Calculated properties

monoclinic Mg2SbAsTe4Br2 (space group Cm) by r2SCAN meta-GGA (remark: doubtful) → orientationally averaged effective hole mass (harmonic average) 0.453 m_0